Simulation summary

When the reaction Ti(CH3C(CH3)O)* → Ti* + CH3C(CH3)O* on Si/Ti-terminated C54-TiSi2(131) (axes a < b < c) is calculated with harmonic transition-state theory on optB88-vdW//rev-vdW-DF2 (remark: the same calculation in rev-vdW-DF2 missed its lab check on barriers), the log10 k_fwd (s⁻¹) at 200 °C is -1.6, the log10 k_fwd (s⁻¹) at 300 °C is 0.8, the log10 k_fwd (s⁻¹) at 400 °C is 2.6 and the base-10 logarithm of the per-site reverse rate constant in s⁻¹ at 300 °C and unit coverages is 7.6.
When the reaction Si-O + HBr → Si-Br + H-O of one molecule with one Si-O bond in SiOₓ glass (x = 1.75, simulated as Si40O70) (minimum from a search over such bonds) is calculated with PBE0-D3(BJ) on r2SCAN+rVV10 geometries (remark: barely checked against measurements; the glass is a bond-switching model; probably about 0.2 eV too low, to judge by coupled cluster on molecules), the energy of the transition state with respect to the separated reactants (free molecule and glass) is 0.28 eV.
We ran HSE06 on C on Al's site next to Zn on Al's site in alpha-Al2O3 [R-3c] (charge -1, spin 1/2, about C1 symmetry, nucleus: Al with 6 O at 1.76 to 2.22 Å, 3.21 Å from the atom with the most spin) (remark: the isotropic part lacks core polarization) and found that its isotropic hyperfine parameter a for ²⁷Al is 12.5 MHz and its b(²⁷Al) = (A∥ − A_iso)/2 is 1.30 MHz.
When 2H-WSe2 (P63/mmc) with F on 2.08% of the Se sites (6.7×10²⁰ cm⁻³) (bulk layered crystal, periodic array of neutral dopants, at the undoped r2SCAN+rVV10 lattice, site symmetry m, no spin-orbit coupling) is calculated with LAK on r2SCAN+rVV10 geometries (remark: not checked against measurements; another form is close in energy, and other methods may prefer it; other states lie between the host-like edges), the computed energy gap change due to doping, between the band edges of host character is 0.015 eV.
When P on O's site in MgZnO2 [Pmc21] (an ordered alloy, on the 2a site with 2 Mg + 2 Zn neighbours at a mean 1.98 Å) is calculated with HSE06 (remark: the host's gap may be too narrow; not checked against measurements), the (5+/3+) transition level above the valence band is 1.86 eV, the (5+/3+) transition level below the conduction band is 2.00 eV, the (3+/1+) transition level above the valence band is 1.88 eV, the (3+/1+) transition level below the conduction band is 1.99 eV, the (1+/0) donor level above the valence band is 2.11 eV and the donor ionization energy (1+/0) is 1.75 eV.
When C migration by the interstitial mechanism in Au [Fm-3m] is calculated with RPBE on rescaled r2SCAN geometries (remark: the same calculation in r2SCAN missed its lab check on diffusivities), the migration energy for three-dimensional diffusion excluding zero-point energy is 0.52 eV and the activation energy for three-dimensional migration including r2SCAN zero-point energy is 0.49 eV.
We ran PBEsol on HSE06 geometries on a N interstitial defect neighboring a Ti-on-Si substitution in 4H-carborundum [P63mc] (4H polytype, charge 0, spin 1/2, on the quasi-cubic site of Si, about Cs symmetry, nucleus: Ti with 1 N at 1.92 Å and 4 C at 2.01 to 2.06 Å, part of the defect, 1.92 Å from the atom with the most spin) and found that its ∫(ρ↑ − ρ↓) dV over the atom's Voronoi cell is 0.015 electrons.
When an ordered monolayer of the phosphonic acid C8H19O3P (R-PO(OH)2 → RPO3* + H2, R = octyl) on bare Ir(111) surface (4.49 × 10¹⁴ molecules/cm², 2 per cell) is calculated with r2SCAN+rVV10 on rev-vdW-DF2 geometries (remark: not checked against measurements), the substrate workfunction (WF) before SAM deposition is 5.64 eV.
We ran HISS on a vacant Y site in cubic yttrium sesquioxide (Y site, CN = 6 (O), d_avg = 2.28 Å, M = 0 μB (q = -1), 1 μB (q = -2), metastable at q = -1) (remark: one charge is never the lowest (negative U); a lower electronic state was found; one charge would lose its carrier to a band; such values missed their lab check) and found that its vertical transition energy for radiative electron capture, initial charge state -1 is 5.75 eV.
We ran r2SCAN on one carbon atom introduced into the amorphous Ir45Ta55 structure (one supercell, lowest-energy site, neighbors Ta 2.16, Ta 2.17, Ta 2.17, Ta 2.18, Ta 2.21, Ta 2.22 Å) (remark: a learned potential made the glass) and found that its AIM charge of C is -1.94 e, its est. partial vol. of C is 2.7 Å^3 and its greatest distance moved by a host atom (one of the tantalum atoms) is 0.22 Å.
We ran r2SCAN ΔSCF on r2SCAN+rVV10 geometries on a surface C atom (bonded to 3 H, and to O of the adsorbate; 3.1 Å above the adsorbate-free surface's top heavy atom) beside reacted RuO4 (turned into CH3O4Ru (with CH3 from the slab, on Si)) on α-cristobalite SiO2(101) with 4.9 Si-CH3 per nm² (coverage 0.61 per nm²) (remark: its lab check passed, but had no case like this; other products may be lower) and found that its C 1s core ionization energy (relative to the vacuum level of the surface with no adsorbate, calibrated using one experimental peak) is 291.94 eV.
When a Ga-on-Mg substitution neighboring a Ga-on-Mg substitution in B1 magnesium monoxide (charge -1, spin 1/2, about C2h symmetry, nucleus: O with 5 Mg at 2.01 to 2.11 Å, 2.44 Å from the atom with the most spin, mean of 2 alike) is calculated with HSE06 (remark: this charge is never the stable one), the ¹⁷O HFC principal value Aii (lowest in magnitude) is -51.3 MHz, the ¹⁷O principal hyperfine coupling constant (middle by magnitude) is -51.4 MHz, the largest-magnitude principal value of the ¹⁷O hyperfine tensor is -72.9 MHz and the core-polarization contribution to the ¹⁷O isotropic hyperfine coupling constant is 4.96 MHz.
We ran r2SCAN on an excess Bi atom in non-crystalline Ru50Ti50 (inserted into the largest voids, then relaxed, average over sites) (remark: a learned potential made the glass) and found that its atoms-in-molecules (AIM) charge on Bi at the saddle of the easiest diffusion jump is -0.49 e, its QTAIM atomic volume of Bi at the saddle point of the hop with the smallest migration barrier is 23.0 Å^3, its magnetic moment of Bi at the saddle point of the jump with the lowest migration barrier is 0 μB and its nearest-neighbour distance of Bi at the saddle point of the lowest-barrier hop is 2.63 Å.
We ran LAK on r2SCAN geometries on an O atom (bonded to 2 In and 1 Ga at 1.81 to 2.13 Å) in amorphous In-Ga-Zn oxide (In:Ga:Zn = 3:2:1) (defect-free, quenched sample 4) (remark: such values missed their lab check; a learned potential made the glass) and found that its electric quadrupole coupling constant C_Q of the O-17 nucleus is 5.00 MHz.
When the reaction Zr* + 4 F* + 2 PEt3(g) → ZrF4(PEt3)2(g) at the added Zr atom (originally bonded to 6 F) on β-ZrF4(100) with one added ZrF4 unit (1.54 nm² supercell) is calculated with ωB97M-V//r2SCAN+rVV10 (remark: not checked against measurements), the overall reaction energy per removed atom is 0.25 eV.
We ran transition-state theory with Eckart tunneling on CCSD(T)//ωB97X-D3(BJ) on Rh(CH2CHCH2)(CO) + CH3OH → RhH(CH2CHCH2)(CH3O)(CO) (gas phase, oxidative addition) (remark: the same calculation in ωB97M-V missed its lab check on rates; may be far slower at low pressure; its basis overbinds saddles with such heavy atoms, so the barrier is probably too low) and found that its log10 k at 100 °C (high-pressure limit, k in cm³ molecule⁻¹ s⁻¹) is -19.8, its log10 k at 200 °C (high-pressure limit, k in cm³ molecule⁻¹ s⁻¹) is -18.7, its log10 k at 300 °C (high-pressure limit, k in cm³ molecule⁻¹ s⁻¹) is -18.0 and its log10 k at 400 °C (high-pressure limit, k in cm³ molecule⁻¹ s⁻¹) is -17.4.
We ran r2SCAN+rVV10 with HSE06 band edges on a Gd-on-Al substitution in cubic ordered AlSb0.75As0.25 [P-43m] (chemically ordered alloy, growth conditions giving the lowest formation energy, Δμ(Gd) = -2.43 eV, Δμ(Al) = 0 eV with respect to elemental Gd and Al) (remark: the guest's 4f shell is frozen; not checked against measurements) and found that its defect formation energy at the valence band maximum (q = 0) is 2.16 eV and its formation energy with the Fermi level at midgap is 2.16 eV.
When an O atom (bonded to 2 Ga and 1 Zn; to 3 Ga and 1 Zn without the defect; 3.01 Å from the defect) at interstitial H (charge +1; as a hydroxyl; nearest metals Zn at 2.4 Å, Zn at 2.5 Å, Ga at 2.6 Å, Zn at 2.7 Å and Ga at 3.0 Å) in a-GaZnO (Ga:Zn = 2:1) is calculated with LAK on r2SCAN geometries (remark: such values missed their lab check; a learned potential made the glass; includes a lasting rearrangement of the glass), the electric quadrupole coupling constant C_Q of the O-17 nucleus is -3.77 MHz.
When the reaction AlH3(N(CH3)3)* → AlH3* + N(CH3)3* on Al-terminated D023-ZrAl3(110) is calculated with rev-vdW-DF2 (remark: this method puts whole depositions too far uphill), the ΔE of reaction with adsorbates at infinite separation is -0.21 eV.
When an N atom (in H6NSi2; bonded to 2 Si, and to Si of the surface) of reacted trisilylamine (split into SiH3 (on Ge) and H6NSi2 (on Si)) on pristine Si0.5Ge0.5(100) with buckled dimers in a p(2×2) arrangement (coverage = 0.82/nm2) is calculated with r2SCAN ΔSCF on r2SCAN+rVV10 geometries (remark: not checked against measurements; one random arrangement of the alloy; other products may be lower), the ΔBE(N 1s) vs. gas-phase SiH3(NSi2H6) (reference N bonded to 3 Si) is -1.51 eV, the N 1s CLS in the initial-state approximation, relative to N bonded to 3 Si in an isolated SiH3(NSi2H6) molecule is 0.48 eV and the N 1s final-state shift (screening part only) vs. N bonded to 3 Si in SiH3(NSi2H6)(g) is -1.99 eV.
When the reaction N-AlH2(NEtMe2)* + NH3 → N-AlH(NH2)(NEtMe2)* + H2 (co-reactant's ligand exchange; following N-H* + AlH3(NEtMe2) → N-AlH2(NEtMe2)* + H2; the grafted Al is bonded to one N and two NH2 of the surface) on AlN(10-10) passivated with one NH2 group per top-layer Al and one H atom per top-layer N (cell area 0.93 nm²) is calculated with rev-vdW-DF2//r2SCAN+rVV10 (remark: not checked against measurements; a ligand had already left the adsorbed group, unlike in the equation; the reference surface relaxed to a lower form; the starting fragment isn't quite the equation's), the reactant Ead (negative for exothermic adsorption) is -0.32 eV, the ΔE_rxn (separated reactants → separated products) is -0.64 eV, the E_rxn at the preferred site among those considered (non-interacting reactants to non-interacting products) is -0.68 eV, the energy of reaction with all products still adsorbed, relative to the isolated reactants is -0.72 eV and the volatile by-product desorption energy is 0.08 eV.
When an O atom (bonded to 3 In; 3.14 Å from the defect) at an O vacancy (charge +2; the missing O was bonded to 2 In and 2 Zn; nearest metals In at 2.1 Å, In at 2.2 Å, Zn at 2.4 Å, Zn at 2.7 Å and Zn at 3.3 Å) in a-InZnO (In:Zn = 1:1) is calculated with r2SCAN (remark: not checked against measurements; a learned potential made the glass; without the cell's charged background, about 0.2 eV higher per unit of positive charge; with the core hole its sign may differ), the O 1s BE shift (initial state only) vs. mean O BE of the defect-free film is -0.08 eV and the O 1s binding energy shift without final-state effects, relative to the same atom in the absence of the defect is 0.38 eV.
When an O atom (bonded to 1 In and 2 Ga; 1.72 Å from the defect) at an O vacancy (charge +2; the missing O was bonded to 2 In and 2 Ga; nearest metals Ga at 1.7 Å, Ga at 2.2 Å, In at 2.5 Å, In at 2.9 Å and Ga at 3.1 Å) in amorphous In-Ga oxide (In:Ga = 1:5) is calculated with LAK on r2SCAN geometries (remark: such values missed their lab check; a learned potential made the glass; includes a lasting rearrangement of the glass), the electric quadrupole coupling constant C_Q of the O-17 nucleus is 4.22 MHz.
We ran rev-vdW-DF2 on an ordered monolayer of the thiol C6HF5S (R-SH → RS* + ½ H2, R = pentafluorophenyl) on bare Al(111) surface (2.9 × 10¹⁴ molecules/cm², 1 per cell) (remark: this kind of calculation missed its lab check) and found that its SAM thickness (uncoated surface's top atom to molecules' top atom, H atoms excluded) is 6.2 Å.